Computed values

Calculations on intermetallic Sc2MgAl (space group Fm-3m) with DFT (r2SCAN) yield a real part of the dielectric constant at a wavelength of 633 nm of -2.6 and an imaginary permittivity ε″ at 633 nm of 21.
With DFT (r2SCAN), we obtain for calcium tungsten boride (CaWB4) (space group Pbam) a real part of the dielectric constant at a wavelength of 633 nm of 13 and an imaginary permittivity ε″ at 633 nm of 16.
With DFT (r2SCAN), we obtain for intermetallic NpRh3Zn2 (space group P-3m1) a real part of the dielectric constant at a wavelength of 633 nm of 6.5 and an imaginary permittivity ε″ at 633 nm of 26.
Calculations on europium germanide (EuGe2) (space group Cmmm) with DFT (r2SCAN) yield a real part of the dielectric constant at a wavelength of 633 nm of -5.0 and an imaginary permittivity ε″ at 633 nm of 15.
Calculations on La3Zn2In3 (space group Cmcm) with DFT (r2SCAN) yield a real part of the dielectric constant at a wavelength of 633 nm of -0.34 and an imaginary permittivity ε″ at 633 nm of 23.
With DFT (r2SCAN), we obtain for intermetallic Mg4Au3 (space group R-3m) a real part of the dielectric constant at a wavelength of 633 nm of -17 and an imaginary permittivity ε″ at 633 nm of 20.
Calculations on rhenium nitride (ReN2) (space group P2_1/c) with DFT (r2SCAN) yield a real part of the dielectric constant at a wavelength of 633 nm of 25 and an imaginary permittivity ε″ at 633 nm of 11.
Calculations on ZrIrSi (space group Pnma) with DFT (r2SCAN) yield a real part of the dielectric constant at a wavelength of 633 nm of 8.1 and an imaginary permittivity ε″ at 633 nm of 22.
Calculations on ordered Ga0.5Al0.5Bi (space group I-42d) with r2SCAN+rVV10 yield a real part of the dielectric constant at a wavelength of 633 nm of 7.3 and an imaginary permittivity ε″ at 633 nm of 16.
Calculations on intermetallic Sr2Ag3ZnIn4 (space group P-4m2) with DFT (r2SCAN) yield a real part of the dielectric constant at a wavelength of 633 nm of -13 and an imaginary permittivity ε″ at 633 nm of 14.
With DFT (r2SCAN), we obtain for intermetallic ScCu9Ga2 (space group R-3m) a real part of the dielectric constant at a wavelength of 633 nm of -13 and an imaginary permittivity ε″ at 633 nm of 19.
With DFT (r2SCAN), we obtain for intermetallic SrRhIrSn2 (space group P4/nmm) a real part of the dielectric constant at a wavelength of 633 nm of -5.9 and an imaginary permittivity ε″ at 633 nm of 13.
Calculations on intermetallic ZrPdZn (space group Cmcm) with DFT (r2SCAN) yield a real part of the dielectric constant at a wavelength of 633 nm of -3.0 and an imaginary permittivity ε″ at 633 nm of 17.
Calculations on potassium thorium copper phosphide (KThCu2P2) (space group P-3m1) with DFT (r2SCAN) yield a real part of the dielectric constant at a wavelength of 633 nm of 5.0 and an imaginary permittivity ε″ at 633 nm of 8.7.
With DFT (r2SCAN), we obtain for Cu2PdGeS4 (space group I-42m) a real part of the dielectric constant at a wavelength of 633 nm of 3.9 and an imaginary permittivity ε″ at 633 nm of 2.5.
With DFT (r2SCAN), we obtain for strontium iridium carbide (Sr3IrC4) (space group C2/m) a real part of the dielectric constant at a wavelength of 633 nm of 10 and an imaginary permittivity ε″ at 633 nm of 7.9.
Calculations on calcium titanium tantalum nitride (Ca2TiTaN4) (space group P2/m) with DFT (r2SCAN) yield a real part of the dielectric constant at a wavelength of 633 nm of 6.2 and an imaginary permittivity ε″ at 633 nm of 0.73.
Calculations on HoZn2 (space group Imma) with DFT (r2SCAN) yield a real part of the dielectric constant at a wavelength of 633 nm of -7.0 and an imaginary permittivity ε″ at 633 nm of 13.
With DFT (r2SCAN), we obtain for intermetallic Ag2ZnAl (space group P4/mmm) a real part of the dielectric constant at a wavelength of 633 nm of -9.3 and an imaginary permittivity ε″ at 633 nm of 26.
Calculations on Ca2MgN (space group R-3m) with DFT (r2SCAN) yield a real part of the dielectric constant at a wavelength of 633 nm of 4.2 and an imaginary permittivity ε″ at 633 nm of 7.9.
Calculations on intermetallic Ag6ZnGa8 (space group R-3) with DFT (r2SCAN) yield a real part of the dielectric constant at a wavelength of 633 nm of -22 and an imaginary permittivity ε″ at 633 nm of 27.
With r2SCAN+rVV10, we obtain for thallium tin selenide (Tl2Sn2Se3) (space group C2/m) a real part of the dielectric constant at a wavelength of 633 nm of 23 and an imaginary permittivity ε″ at 633 nm of 16.
With r2SCAN+rVV10, we obtain for La4SiPSe2 (space group P2/m) a real part of the dielectric constant at a wavelength of 633 nm of 5.0 and an imaginary permittivity ε″ at 633 nm of 5.5.
With DFT (r2SCAN), we obtain for YPdAgIn (space group F-43m) a real part of the dielectric constant at a wavelength of 633 nm of -8.2 and an imaginary permittivity ε″ at 633 nm of 8.1.
With DFT (r2SCAN), we obtain for CaLaAgSn (space group F-43m) a real part of the dielectric constant at a wavelength of 633 nm of 7.9 and an imaginary permittivity ε″ at 633 nm of 17.
With DFT (r2SCAN), we obtain for intermetallic Rh4IrAl5 (space group P4/mmm) a real part of the dielectric constant at a wavelength of 633 nm of 1.1 and an imaginary permittivity ε″ at 633 nm of 14.
With DFT (r2SCAN), we obtain for scandium nitride (Sc3N2) (space group R-3m) a real part of the dielectric constant at a wavelength of 633 nm of 0.17 and an imaginary permittivity ε″ at 633 nm of 8.0.
Calculations on magnesium platinum silicide (Mg2Pt3Si2) (space group R3m) with DFT (r2SCAN) yield a real part of the dielectric constant at a wavelength of 633 nm of -6.5 and an imaginary permittivity ε″ at 633 nm of 15.
Calculations on intermetallic AgAu6 (space group R-3) with DFT (r2SCAN) yield a real part of the dielectric constant at a wavelength of 633 nm of -13 and an imaginary permittivity ε″ at 633 nm of 3.9.
With DFT (r2SCAN), we obtain for intermetallic La6CuGa5 (space group Cmmm) a real part of the dielectric constant at a wavelength of 633 nm of -2.8 and an imaginary permittivity ε″ at 633 nm of 23.
Calculations on intermetallic La3IrIn2 (space group Cmmm) with DFT (r2SCAN) yield a real part of the dielectric constant at a wavelength of 633 nm of -2.3 and an imaginary permittivity ε″ at 633 nm of 22.
Calculations on GdNi7O12 (space group Im-3) with r2SCAN+U yield a real part of the dielectric constant at a wavelength of 633 nm of 1.4 and an imaginary permittivity ε″ at 633 nm of 6.3.